DFT results

BaHf2O5(010) (C2/m) (BaHf2O5 termination above BaHf2O5, from the bulk band edges) was studied in r2SCAN, where its ionization potential equals 5.15 eV. NaCl-type terbium mononitride(100) (TbN termination above TbN, from the bulk band edges) was studied in HSE06 (remark: 4f levels left out), where its ionization potential equals 3.68 eV. Within r2SCAN+rVV10, C16H12CoN6S2(201) (C2/c) (H termination above S (out of C2HNS), H (out of C2HNS), C (out of CH), C2H, H (out of CHN), a half-occupied layer of H2N2, CN (out of CHN), C, H (out of CH), C, H, C2NS (out of C2HNS), Co, C2HN (out of C2HNS) and C, from the bulk band edges) is found to have an ionization potential of 5.01 eV. Within HSE06, the (102) surface of MnGa2S4 (I-4) (ending in S over MnGa2S3, from the bulk band edges) is found to have an ionization potential of 7.08 eV. Within HSE06, cubic perovskite silver niobium oxide(210) (a half-occupied layer of AgO termination above NbO2, from the bulk band edges) is found to have an ionization potential of 6.92 eV. Within r2SCAN+rVV10, a (001) slab of rhenium dioxide trifluoride (ReO2F3) (P2_1/c) (O termination above O and F, from the bulk band edges) is found to have an ionization potential of 9.38 eV. The (10-17) surface of SrCaSeS (R3m) (ending in half a plane of Se over Sr, from the bulk band edges) was studied in HSE06, where its ionization potential equals 5.65 eV. Within r2SCAN, a (010) slab of strontium peroxide (SrO2) (Pnma) (SrO2 termination above SrO2, from the bulk band edges) is found to have an ionization potential of 3.96 eV.